crystal	system	theory	remark	C_Q(¹⁷O) [MHz]
low-density non-crystalline InGaZnO4 (mass density 4.75 g/cm³)	O atom (bonded to 1 In and 2 Ga; 3.15 Å from the defect) at interstitial H (charge -1; as a hydroxyl; nearest metals Zn at 2.4 Å, Zn at 2.4 Å, Zn at 2.5 Å, Zn at 2.5 Å and Ga at 2.6 Å)	LAK on r2SCAN geometries	such values missed their lab check; a learned potential made the glass; it may ionize in a larger cell; metals trap two of the electrons, and in HSE06 such forms are almost never as stable as charge +1	3.69